First-principles data

compound & symmetry & system & method & remark & result \\
\hline
ZrW2N3 & Cmc21 & - & PET-MAD-S 1.6 (machine-learned potential) & - & Debye temperature from elastic constants 541.7 K \\
NiPS$_4$ & C2/m & two-dimensional structure, 1-layer-thick film & rVV10 & - & mean nearest-neighbour distance 2.105 Å; thickness t measured between outermost atomic centres 3.513 Å; a 7.320 Å; b 10.78 Å \\
SnSb$_2$Se$_2$Te$_2$ & R3m & - & r²SCAN+rVV10 & doubtful: it includes the strain energy of another functional's geometry & E$_f$ -0.2 eV atom⁻¹ \\
BiSb3SeTe5 & R3m & Cl substituting for Se, 1 in 4 & r²SCAN+D4 & - & calculated widest gap in the density of states around E$_F$ 0.377 eV; calculated energy separation between the highest filled and lowest empty states 0.000 eV \\
KRbPd$_3$Te$_4$ & Fdd2 & - & WC & - & orientationally averaged effective hole mass (harmonic average) 0.737 mₑ \\
ordered SnSSe$_{0.5}$Te$_{0.5}$ & P1 & P$_\text{S}$ defect (site 4 of 4), 1 in every 8 substituted & MACE-MPA-0 (machine-learned potential) & doubtful: it includes the strain energy of another functional's geometry & energy of substitution 1.5 eV \\
ordered Hf$_{1.5}$Zr$_{0.5}$CN & I4/mmm & neutral V$_\text{Zr}$ defect, 32-atom host supercell & DFT (r2SCAN) & - & mean radial displacement of the defect's first coordination shell (positive outward) 0.091 Å; largest displacement of a host atom 0.095 Å \\
BaLi$_2$GeS$_4$ (100) surface & I$\bar{4}$2m & d$_{slab}$ = 10.0 Å & DFT (r2SCAN) & - & surface energy γ 0.5 J/m^2 \\
ordered AlAs$_{0.25}$Sb$_{0.75}$ (11$\bar{2}$0) surface & R3m & d$_{slab}$ = 4.3 Å & DFT (r2SCAN) & - & surface energy γ 0.5 J/m^2 \\
Zr$_4$MnAl$_7$ & Amm2 & - & MACE-MPA-0 (machine-learned potential) & - & bulk modulus 116 GPa \\
Zn3HgS4 & P-43m & - & PBE+D3 & - & mean atomic volume 21 Å^3/atom \\
lead selenide & - & (110)-oriented film, thickness of about 15 Å, with substitution of the outermost Pb by Ge & LAK & - & conduction band minimum below the vacuum level 5.0 eV \\